Computed values

Compound  Symmetry  System  Theory  Enthalpy of formation [eV per atom]
Na₃Ge₃SbSi₂O₁₄  P321  -  DFT-r2SCAN  -2.16
Sr₄Ca₉Cd₄O₁₇  P4/mmm  -  DFT-r2SCAN  -2.59
Ni5N  Cmmm  -  DFT-r2SCAN  0.08
NaLiCaI₄  P2/m  -  DFT-r2SCAN  -1.61
PbZrO₄  Pc  -  DFT-r2SCAN  -2.32
Mg₇Si₆PoF₄₂  R3̄  -  DFT-r2SCAN  -3.50
Ba₂RuO₃  Immm  -  DFT-r2SCAN  -2.17
Sc₄Ir₆Al₁₇  P1  no spin  DFT-r2SCAN  -0.82